zinc-blende indium phosphide, H interstitial, q = +1, no scattering by free electrons or holes by HSE06 (partly with r2SCAN force constants) + T-matrix and Boltzmann transport (remark: the same calculation in r2SCAN missed its lab check on dopants that give free carriers; the defect's scattering is probably a little low; rough, as an atom is too loosely held to be harmonic) => 300 K lattice thermal conductivity at a defect density of 1E17 cm-3 70.8 W/(m K), κ_L at room temperature with 1 × 10¹⁸ defects/cm³ 64.7 W/(m K), κ_L at room temperature with 1 × 10¹⁹ defects/cm³ 45.5 W/(m K), lattice thermal conductivity κ_L (300 K, 1e20 defects/cm³) 23.6 W/(m K), 300 K lattice thermal conductivity at a defect density of 1E21 cm-3 8.85 W/(m K)
zincite (zinc oxide), Li interstitial, charge +1, defect conc. 1E20 cm-3, w/o free-carrier scattering by HSE06 (partly with r2SCAN force constants) + T-matrix and Boltzmann transport (remark: the same calculation in r2SCAN missed its lab check on dopants that give free carriers; the defect's scattering is probably a little low) => 300 K lattice thermal conductivity k_⊥c 41.8 W/(m K), lattice contribution to the thermal conductivity in the c direction at room temperature 44.0 W/(m K)
zinc-blende silicon carbide, Cl substitutional on C, charge +1, defect conc. 1E20 cm-3, w/o free-carrier scattering by PBEsol (partly with r2SCAN force constants) + T-matrix and Boltzmann transport (remark: the same calculation in r2SCAN missed its lab check on dopants that give free carriers; the defect's scattering is probably a little low; may not be converged in the phonon mesh; from a small supercell, whose images affect the defect strongly) => κ_ph at room temperature for a 20 nm phonon-boundary scattering length 28.2 W/(m K), κ_ph at room temperature for a 100 nm phonon-boundary scattering length 59.1 W/(m K), κ_ph at room temperature for a 1000 nm phonon-boundary scattering length 103 W/(m K)
wurtzite beryllium oxide [P6₃mc, No. 186], Ga substitutional on Be, q = +1, defect density 1×10²⁰ cm⁻³, without phonon-carrier scattering, orientational average by PBEsol (partly with r2SCAN force constants) + T-matrix and Boltzmann transport (remark: the same calculation in r2SCAN missed its lab check on dopants that give free carriers; the defect's scattering is probably a little low) => LTC at room temperature with the defect modelled solely by changes in interatomic force constants 269 W/(m K)
w-aluminum nitride, vacancy on the N sublattice, charge state +1, free-carrier scattering neglected, directionally averaged by r2SCAN + T-matrix and Boltzmann transport (remark: this method missed its lab check on dopants that give free carriers; the defect's scattering is probably a little low; a lower structure may have been missed; this charge state may not be the stable one) => 300 K lattice thermal conductivity at a defect density of 1E17 cm-3 344 W/(m K), κ_L at room temperature with 1 × 10¹⁸ defects/cm³ 339 W/(m K), κ_L at room temperature with 1 × 10¹⁹ defects/cm³ 302 W/(m K), lattice thermal conductivity κ_L (300 K, 1e20 defects/cm³) 184 W/(m K), 300 K lattice thermal conductivity at a defect density of 1E21 cm-3 72.8 W/(m K)
cubic aluminum phosphide, Cl substitutional on P, charge +2, defect conc. 1E20 cm-3, w/o free-carrier scattering by r2SCAN + T-matrix and Boltzmann transport (remark: this method missed its lab check on dopants that give free carriers; the defect's scattering is probably a little low) => κ_ph at room temperature for a 20 nm phonon-boundary scattering length 11.6 W/(m K), κ_ph at room temperature for a 100 nm phonon-boundary scattering length 23.7 W/(m K), κ_ph at room temperature for a 1000 nm phonon-boundary scattering length 37.0 W/(m K)
ZnInGaO4 [R3m], vacancy on In's site, ordered model, charge -3, no free-carrier scattering, averaged over directions by r2SCAN + T-matrix and Boltzmann transport (remark: this method missed its lab check on dopants that give free carriers; the defect's scattering is probably a little low; the real, disordered material conducts heat much less well; a lower structure may have been missed; this charge state may not be the stable one) => 300 K lattice thermal conductivity at a defect density of 1E17 cm-3 24.7 W/(m K), κ_L at room temperature with 1 × 10¹⁸ defects/cm³ 24.6 W/(m K), κ_L at room temperature with 1 × 10¹⁹ defects/cm³ 23.3 W/(m K), lattice thermal conductivity κ_L (300 K, 1e20 defects/cm³) 16.7 W/(m K), 300 K lattice thermal conductivity at a defect density of 1E21 cm-3 7.20 W/(m K)
MgO [Fm-3m], C on Mg's site, charge +2, C relaxed off the site, no free-carrier scattering, 1e20 defects/cm³ by r2SCAN + T-matrix and Boltzmann transport (remark: this method missed its lab check on dopants that give free carriers; the defect's scattering is probably a little low) => κ_ph at room temperature for a 20 nm phonon-boundary scattering length 14.3 W/(m K), κ_ph at room temperature for a 100 nm phonon-boundary scattering length 21.1 W/(m K), κ_ph at room temperature for a 1000 nm phonon-boundary scattering length 28.3 W/(m K)
boron nitride [F-43m, No. 216], Sb substitutional on B, uncharged by r2SCAN + T-matrix and Boltzmann transport (remark: this method missed its lab check; rough, as it's largely extrapolated to long waves) => 300 K lattice thermal conductivity at a defect density of 1E21 cm-3 55.2 W/(m K)
C [Fd-3m], La on C's site, charge -1, no free-carrier scattering, 1e20 defects/cm³ by PBEsol (partly with r2SCAN force constants) + T-matrix and Boltzmann transport (remark: the same calculation in r2SCAN missed its lab check on dopants that give free carriers; from a small supercell, whose images affect the defect strongly) => κ_ph at room temperature for a 20 nm phonon-boundary scattering length 59.6 W/(m K), κ_ph at room temperature for a 100 nm phonon-boundary scattering length 150 W/(m K), κ_ph at room temperature for a 1000 nm phonon-boundary scattering length 261 W/(m K)
zinc-blende GaP [F-43m], As on Ga's site, charge +2, no free-carrier scattering, 1e20 defects/cm³ by r2SCAN + T-matrix and Boltzmann transport (remark: this method missed its lab check on dopants that give free carriers; the defect's scattering is probably a little low) => κ_ph at room temperature for a 20 nm phonon-boundary scattering length 7.05 W/(m K), κ_ph at room temperature for a 100 nm phonon-boundary scattering length 17.9 W/(m K), κ_ph at room temperature for a 1000 nm phonon-boundary scattering length 45.0 W/(m K)
β-Ga2O3 [C2/m], C on O's site, threefold (two tetrahedral Ga neighbors) O site, charge +4, C relaxed off the site, like an interstitial beside a vacancy, no free-carrier scattering, averaged over directions by HSE06 (partly with r2SCAN force constants) + T-matrix and Boltzmann transport (remark: the same calculation in r2SCAN missed its lab check on dopants that give free carriers; the defect's scattering is probably a little low; rough, as an atom is too loosely held to be harmonic) => 300 K lattice thermal conductivity at a defect density of 1E17 cm-3 16.2 W/(m K), κ_L at room temperature with 1 × 10¹⁸ defects/cm³ 15.8 W/(m K), κ_L at room temperature with 1 × 10¹⁹ defects/cm³ 13.9 W/(m K), lattice thermal conductivity κ_L (300 K, 1e20 defects/cm³) 7.78 W/(m K), 300 K lattice thermal conductivity at a defect density of 1E21 cm-3 2.59 W/(m K)
wurtzite gallium nitride [P6₃mc, No. 186], Cu substitutional on Ga, orientation-averaged, 1E20 defects/cm3, defect charge -1 e, 1 unpaired e⁻, free-carrier scattering not included by r2SCAN + T-matrix and Boltzmann transport (remark: this method missed its lab check on dopants that give free carriers; leaves out scattering by the defect's spin or reorientation) => lattice thermal conductivity κ_L at room temperature in the mass-only approximation for defect scattering 236 W/(m K)
zinc-blende boron phosphide [F-43m, No. 216], Na interstitial, q = +1, no scattering by free electrons or holes by PBEsol (partly with r2SCAN force constants) + T-matrix and Boltzmann transport (remark: the same calculation in r2SCAN missed its lab check on dopants that give free carriers) => 300 K lattice thermal conductivity at a defect density of 1E17 cm-3 495 W/(m K), κ_L at room temperature with 1 × 10¹⁸ defects/cm³ 487 W/(m K), κ_L at room temperature with 1 × 10¹⁹ defects/cm³ 426 W/(m K), lattice thermal conductivity κ_L (300 K, 1e20 defects/cm³) 244 W/(m K), 300 K lattice thermal conductivity at a defect density of 1E21 cm-3 95.3 W/(m K)
cubic gallium antimonide, Si substitutional on Ga, charge +1, defect conc. 1E20 cm-3, w/o free-carrier scattering by PBEsol (partly with r2SCAN force constants) + T-matrix and Boltzmann transport (remark: the same calculation in r2SCAN missed its lab check on dopants that give free carriers; the defect's scattering is probably a little low; the host's gap nearly or wholly closes in this functional) => LTC at room temperature with the defect modelled solely by changes in interatomic force constants 27.2 W/(m K)
monoclinic hafnium oxide [P2₁/c, No. 14], Mo substitutional on Hf, q = +2, defect density 1×10²⁰ cm⁻³, without phonon-carrier scattering, orientational average by HSE06 (partly with r2SCAN force constants) + T-matrix and Boltzmann transport (remark: the same calculation in r2SCAN missed its lab check on dopants that give free carriers; the defect's scattering is probably a little low; the host's anharmonic force constants fit less well than usual) => LTC at room temperature with the defect modelled solely by changes in interatomic force constants 11.5 W/(m K)
tetragonal rutile tin dioxide, B substitutional on Sn, defect charge -1, off-center B resembling an interstitial next to a vacancy, scattering by free carriers excluded, mean over crystal directions by HSE06 (partly with r2SCAN force constants) + T-matrix and Boltzmann transport (remark: the same calculation in r2SCAN missed its lab check on dopants that give free carriers; the defect's scattering is probably a little low) => 300 K lattice thermal conductivity at a defect density of 1E17 cm-3 47.7 W/(m K), κ_L at room temperature with 1 × 10¹⁸ defects/cm³ 47.2 W/(m K), κ_L at room temperature with 1 × 10¹⁹ defects/cm³ 43.3 W/(m K), lattice thermal conductivity κ_L (300 K, 1e20 defects/cm³) 27.5 W/(m K), 300 K lattice thermal conductivity at a defect density of 1E21 cm-3 10.8 W/(m K)
zinc-blende GeSi, W substitutional on Ge, ordered structure, neutral charge state, 2 unpaired electrons, defect concentration 1×10²⁰ cm⁻³ by PBEsol (partly with r2SCAN force constants) + T-matrix and Boltzmann transport (remark: the same calculation in r2SCAN missed its lab check; leaves out scattering by the defect's spin or reorientation; from a small supercell, whose images affect the defect strongly; the real, disordered material conducts heat much less well) => lattice thermal conductivity κ_L at room temperature in the mass-only approximation for defect scattering 46.7 W/(m K), LTC at room temperature with the defect modelled solely by changes in interatomic force constants 51.4 W/(m K)
β-silicon nitride, Pt substitutional on Si, q = -4, Pt displaced from the lattice site, without electron-phonon scattering, isotropic average by PBEsol (partly with r2SCAN force constants) + T-matrix and Boltzmann transport (remark: the same calculation in r2SCAN missed its lab check on dopants that give free carriers; the defect's scattering is probably a little low; rough, as it's largely extrapolated to long waves; this method makes the pure crystal's conductivity far too high) => 300 K lattice thermal conductivity at a defect density of 1E21 cm-3 11.0 W/(m K)
cubic boron arsenide [F-43m, No. 216], Cr substitutional on B, net charge: +1, unpaired electrons: 2, free-carrier scattering omitted by PBEsol (partly with r2SCAN force constants) + T-matrix and Boltzmann transport (remark: the same calculation in r2SCAN missed its lab check on dopants that give free carriers; leaves out scattering by the defect's spin or reorientation; from a small supercell, whose images affect the defect strongly) => 300 K lattice thermal conductivity at a defect density of 1E17 cm-3 1230 W/(m K), κ_L at room temperature with 1 × 10¹⁸ defects/cm³ 1020 W/(m K), κ_L at room temperature with 1 × 10¹⁹ defects/cm³ 456 W/(m K), lattice thermal conductivity κ_L (300 K, 1e20 defects/cm³) 124 W/(m K)
cubic gallium arsenide, H substitutional on As, q = -2, H relaxed off-site to a vacancy–interstitial-like geometry, no electron–phonon scattering, defect density 1e20 cm⁻³ by PBEsol (partly with r2SCAN force constants) + T-matrix and Boltzmann transport (remark: the same calculation in r2SCAN missed its lab check on dopants that give free carriers; the defect's scattering is probably a little low; may not be converged in the phonon mesh; from a small supercell, whose images affect the defect strongly; rough, as an atom is too loosely held to be harmonic; rough, as it relaxed to another structure than r2SCAN's; that move may be an artifact of one k-point; rough, as its distortion may be an artifact of one k-point) => LTC at room temperature with the defect modelled solely by changes in interatomic force constants 9.62 W/(m K)
cubic aluminum arsenide, H substitutional on As, q = +2, H relaxed off-site, no electron–phonon scattering, defect density 1e20 cm⁻³ by PBEsol (partly with r2SCAN force constants) + T-matrix and Boltzmann transport (remark: the same calculation in r2SCAN missed its lab check on dopants that give free carriers) => lattice thermal conductivity κ_L at room temperature in the mass-only approximation for defect scattering 44.9 W/(m K)
α-alumina, Gd substitutional on Al, neutral defect, directionally averaged by HSE06 (partly with r2SCAN force constants) + T-matrix and Boltzmann transport (remark: the same calculation in r2SCAN missed its lab check; may not be converged in the phonon mesh) => 300 K lattice thermal conductivity at a defect density of 1E17 cm-3 37.3 W/(m K), κ_L at room temperature with 1 × 10¹⁸ defects/cm³ 36.9 W/(m K), κ_L at room temperature with 1 × 10¹⁹ defects/cm³ 34.3 W/(m K), lattice thermal conductivity κ_L (300 K, 1e20 defects/cm³) 24.2 W/(m K), 300 K lattice thermal conductivity at a defect density of 1E21 cm-3 9.82 W/(m K)
germanium-I, substitutional Se, with 1 × 10²⁰ cm⁻³ of charge-neutral defects by r2SCAN + T-matrix and Boltzmann transport (remark: this method missed its lab check; rough, as its electronic state depends on the k-points; sensitive to a small gap between the defect's levels) => lattice thermal conductivity κ_L at room temperature in the mass-only approximation for defect scattering 60.2 W/(m K), LTC at room temperature with the defect modelled solely by changes in interatomic force constants 35.9 W/(m K)